Computed values

* BaCaMgSb2 [Cmc21]: r2SCAN powder d 18.3 pm/V, largest d with pump and harmonic polarised alike 32.5 pm/V, Miller ratio 0.034 pm/V